Crystal, Space group, System, Method, Remark, Result
amorphous In-Ga oxide (In:Ga = 1:5), -, "O atom (bonded to 3 Ga at 1.83 to 1.95 Å), defect-free, quenched sample 4", r2SCAN meta-GGA, such values missed their lab check; a learned potential made the glass, electric quadrupole coupling constant C_Q of the O-17 nucleus 5.43 MHz; asymmetry parameter of the nuclear quadrupole interaction 0.06
bilayer of WSiGeN4 (N-Si-N-W-N-Ge-N from the bottom) on WSi2N4 with its upper layer shifted 1/6 of the cell's long diagonal from AbBcBbA AbBcBbA stacking, -, "sites lettered from the bottom, anions in capitals, strained to a common lattice, AbBcBbA BcCaCcB is at 1/3", r²SCAN+rVV10, not checked against measurements, ΔE relative to AbBcBbA BcCaCcB stacking 40.41 meV per unit cell; interlayer separation measured between the facing planes of atoms 3.271 Å; electrostatic potential difference (vacuum above minus vacuum below) -526.1 mV
Mg substituting for Si at the (112)[1-10] symmetric tilt grain boundary in C11b WSi2, -, one solute atom per 0.82 nm², RPBE, not checked against measurements, "solute-induced change in the work of separation per solute atom in the Rice-Wang model, lowest-energy site on either fracture surface (negative = embrittling) -0.08 eV"
exchange reaction TaH3Br2(g) + SiH4(g) → TaH4Br(g) + SiH3Br(g), -, -, ωB97M-V//ωB97X-D3(BJ), not checked against measurements; the saddle lies below the separated products, enthalpy of the singlet transition state relative to the separated reactants at 298 K 69.0 kJ mol⁻¹
α-quartz SiO2, P3221, "vacancy–fluorine defect pair (V_O–F_O), net magnetization 1 μB (q = +2), 0 μB (q = +1), metastable geometry for q = +2", HSE06 hybrid DFT, one charge is never the lowest (negative U); the pair isn't bound at some charges; such values missed their lab check, "energy of the effective phonon mode at charge +2, 1D configuration coordinate for the +2/+1 transition 25 meV; relaxation energy in charge state +1, from the equilibrium geometry of charge state +2 2.77 eV; Huang–Rhys factor S for relaxation in charge state +1 from the geometry of charge state +2 56; energy of the effective phonon mode at charge +1, 1D configuration coordinate for the +2/+1 transition 46 meV; full width at half maximum of the emission band at 0 K for electron capture at charge +2 0.80 eV"
"Ar at the Cu/β-Si3N4 coincidence phase boundary, (111) plane of Cu against (0001) plane of β-Si3N4", -, "one impurity atom per 0.50 nm², near-coincidence match of 9:1 surface cells, in-plane rotation 0°, misfit accommodated by straining Si3N4 -0.3% and -0.3%", DFT (PBEsol), "not checked against measurements; an idealized interface, with no sites tried inside the Si3N4", "minimum segregation energy over all sites, relative to a substitutional site in bulk Cu (negative if bound) -2.15 eV"
monoclinic As2Se3, P21/c, chlorine interstitial defect (Cl_i), HSE06 hybrid DFT, the guest may have taken a host atom's site; this charge state isn't settled, distance between Cl and its nearest neighbor As in the +3 charge state 2.24 Å
In_Si near the a-SiO2/a-InGaZnO4 interface (model 2), -, "1.6 Å into the amorphous SiO2 from interface 1, at a site bonded to 4 O, Fermi level at the VBM of amorphous InGaZnO4, against tetragonal In and Si", HISS, one site in one model; a hybrid's energy for a metal is a doubtful reference; not checked against measurements, E^f (q = -1) 8.76 eV
cubic BP, F-43m, "substitutional Ca solute on the B site at a coherent (111) twin boundary, rotation-type twin, net charge -1, vs. the equivalent bulk site on whichever side of the polar fault is lower in energy", HSE06 on r²SCAN geometries (VASP), not checked against measurements; uncertain by about 0.005 eV from the potential step across the fault, "relative defect energy ΔE at a hexagonal (h) site 1.0 Å from the fault mid-plane towards the anion-polar face -0.038 eV; site energy ΔE in a cubic stacking environment, 1.6 Å from the centre of the planar defect towards the cation-terminated face -0.493 eV"
H3PO4-assisted hydrolysis of the Si–Ge bond in the SiGe cluster model Si(OH)3-GeH3 in aqueous solution, -, "3 additional explicit waters, etchant concentration 1 mol/L, associative mechanism, alternative to the lowest-energy path located", r²SCAN-D4/SMD//B3LYP-D4, this method missed its lab check; ωB97M-V's barriers for Ge and SiGe are far above those from measured etch rates, activation free energy at 25 °C (largest rise from the reactants or any earlier minimum) 88.3 kJ mol⁻¹
amorphous oxide with a metal composition of In:Ga:Zn = 2:1:3, -, "Zn atom (bonded to 4 O; 2.87 Å from the defect) at an O vacancy holding two H (charge +2; as one H on metal and a hydroxyl; the missing O was bonded to 4 In; nearest metals In at 2.2 Å, In at 2.2 Å, In at 2.5 Å, Zn at 3.0 Å and In at 3.1 Å)", LAK on r²SCAN geometries, "such values missed their lab check; a learned potential made the glass; includes a lasting rearrangement of the glass; the sign means little, as η is near 1", ⁶⁷Zn C_Q -22.8 MHz
"hydroxylated α-Al2O3(0001), with 5.1 terminal OH and 5.1 bridging OH per nm²", -, "reaction O-H* + GaMe3 → O-GaMe2* + CH4 (first ligand exchange), lateral cell size 1.37 nm²", r²SCAN+rVV10, this method missed its lab check on barriers, Ea (from the adsorbed state) 0.74 eV; ΔE‡ relative to separated reactants -0.25 eV; reverse barrier height measured from the adsorbed product state 1.69 eV
diamond cubic Si, -, "antimony–bismuth defect pair (Sb_Si–Bi_Si), net spin moment: 1 μB for charge +1, 0 μB for charge 0", DD-r²SCAN, it has rearranged away from the named sites; the pair isn't bound at some charges; from an extrapolated curve; such values missed their lab check, "relaxation energy in charge state 0, from the equilibrium geometry of charge state +1 0.20 eV"
tetragonal Os2Al3, I4/mmm, "free-standing (101) nanofilm (thickness 3.09 nm), 51 atomic layers, symmetric Al termination, as-cut d12 = 0.59 Å to the subsurface Al layer, T = 300 K, I ∥ [010], atomic-sphere projection", r2SCAN meta-GGA, "magnetic here, unlike the bulk, perhaps spuriously; functionals differ widely on its moments", relative contribution of atomic layer 7 from the top (aluminum) to the ballistic conductance 0.4 %; relative contribution of atomic layer 8 from the top (osmium) to the ballistic conductance 4.3 %; relative contribution of atomic layer 9 from the top (osmium) to the ballistic conductance 4.0 %; relative contribution of atomic layer 10 from the top (aluminum) to the ballistic conductance 0.4 %; relative contribution of atomic layer 11 from the top (aluminum) to the ballistic conductance 0.2 %; relative contribution of atomic layer 12 from the top (aluminum) to the ballistic conductance 0.4 %
"Ru(0001), with a quarter layer of O in hcp hollows (2×2)", -, "surface Ru atom (bonded to 9 Ru, and to O of the adsorbate; 1.2 Å below the adsorbate-free surface's top heavy atom) beside intact adsorbed Si(nPr)(OMe)3, coverage 0.57 per nm²", r²SCAN+rVV10, -, length of the shortest ruthenium–ruthenium bond 2.58 Å; upper end of the Ru–Ru bond-length range 2.73 Å; surface–adsorbate Ru–O bond length 2.33 Å
"SiN:H (Si-rich, amorphous, H content 13 at.%, model Si52N56H16)", -, "reaction Si-Si + HCl → Si-Cl + H-Si of one molecule with one Si-Si bond, one typical bond, r = 2.44 Å, attacked Si with CN_N = 3 and CN_Si = 1, leaving Si with CN_N = 3 and CN_Si = 1, leaving-atom angles to the bond 90°/114°/119°", r²SCAN+rVV10, this method missed its lab check on reaction energies; the glass is a bond-switching model, "energy change on reaction, starting from the free gas and the gas-free glass (negative when favoured) 1.56 eV"
hexagonal Ti5Si3, P63/mcm, "vacancy-assisted bismuth migration, substituting for Ti, as a complex with a vacant Ti site", r2SCAN meta-GGA, this method missed its lab check, activation energy of diffusion at a fixed vacancy concentration 2.05 eV
additional Ge atom in organosilicate glass (SiCOH) containing one CH3 group for every three Si, -, "charge q = +2, EF − E_VBM = Eg/2, mean of the per-cell minimum-energy sites", r2SCAN meta-GGA, not checked against measurements; the glass is a bond-switching model, E_sol (ref. bulk Ge) 4.61 eV; solution energy relative to an isolated Ge atom 0.73 eV
W(110)/monoclinic HfO2(010)/W(110) with an excess of 5.6 O atoms nm⁻², -, W atom (bonded to 1 H at 1.84 Å and 10 W at 2.65 to 3.18 Å; bonded to the added H; 2.1 Å into the electrode from the electrode's outer plane) at interstitial H (3.3 Å into the electrode from the electrode's outer plane) in a stack, PBEsol ΔSCF on r²SCAN geometries, atoms' shifts narrowly missed their lab check; one small model of the interface, "W 4f7/2 XPS peak position in binding energy (EF = 0, calibrated to one measured peak) 31.30 eV; W 4f core-level shift relative to the mean binding energy inside the defect-free electrode 0.16 eV; W 4f initial-state shift with respect to the average binding energy in the electrode interior of the defect-free stack 0.18 eV; final-state contribution to the W 4f core-level shift relative to the mean line inside the electrode without the defect -0.02 eV"
amorphous oxide with a metal composition of In:Ga:Zn = 2:3:1, -, "O atom (neighbours Ga at 1.85 Å (which has 4 O), Zn at 2.02 Å (4 O), Ga at 2.15 Å (6 O), In at 2.17 Å (5 O); 3.77 Å from the defect) at an O vacancy (charge +2; the missing O was bonded to 1 In, 2 Ga and 1 Zn; nearest metals In at 2.0 Å, Ga at 2.0 Å, Zn at 2.2 Å, Ga at 2.4 Å and Ga at 3.4 Å), 1 eV broadening applied, energy calibrant: measured ZnO peak", r²SCAN with half a core hole, not checked against measurements; a learned potential made the glass; includes a lasting rearrangement of the glass, "O K-edge XANES peak height (absolute cross section, peak 1 of 3) 1.27 Mb; O K-edge XAS intensity at the top of peak 2 of 3 (as a cross section) 0.87 Mb; O K-edge XANES intensity at the top of peak 3 of 3 (as a cross section) 0.62 Mb"
ordered Hf0.5Zr0.5O2, Pc, "nitrogen–nitrogen defect pair (N_O–N_O), polar orthorhombic phase, Hf and Zr in alternate (001) planes, charge +3, spin 1/2, on the O site with 2 Hf and 1 Zr at a mean 2.11 Å and the O site with 2 Hf and 2 Zr at a mean 2.19 Å, about C1 symmetry, nucleus: O with 2 Hf at 2.04 to 2.15 Å and 1 Zr at 2.18 Å, 2.61 Å from the atom with the most spin", HSE06 hybrid DFT, -, smallest-magnitude principal value of the ¹⁷O hyperfine tensor -5.94 MHz; principal component of A(¹⁷O) with the second-largest magnitude -6.12 MHz; largest-magnitude principal value of the ¹⁷O hyperfine tensor -17.7 MHz; core correction A1c to the ¹⁷O Fermi-contact hyperfine coupling 3.01 MHz
m-ZrO2, -, "oxygen–hafnium defect pair (O_i–Hf_Zr), charge +1, spin 1/2, about C1 symmetry, nucleus: Zr with 8 O at 2.07 to 2.58 Å, 2.58 Å from the atom with the most spin", PBEsol on HSE06 geometries, this charge is never the stable one; the isotropic part lacks core polarization, Zr-91 spin-dipolar hyperfine constant A_dip (A∥ = A_iso + 2A_dip) 0.06 MHz
Cu diffusion along the Σ5(210)[001] STGB in fcc Rh, -, -, RPBE, the same calculation in r2SCAN missed its lab check, solute segregation energy from the preferred site in bulk rhodium (negative for binding) -0.19 eV
monoclinic Ga2O3, -, "zinc–nitrogen defect pair (Zn_Ga–N_O), charge +3, spin 1/2, on the Ga site with 4 O at a mean 1.84 Å and the O site with 3 Ga at a mean 1.91 Å, about Cs symmetry, nucleus: O with 1 N at 1.36 Å and 2 Ga at 1.97 to 2.25 Å, 1.36 Å from the atom with the most spin, mean of 2 alike", DD-PBE0 on HSE06 geometries, -, isotropic hyperfine interaction with the oxygen-17 nucleus -13.8 MHz; ¹⁷O dipolar hyperfine coupling T (A∥ = a_iso + 2T) -22.3 MHz; ¹⁷O quadrupole coupling constant -11.7 MHz; ∫(ρ↑ − ρ↓) dV over the atom's Voronoi cell 0.115 electrons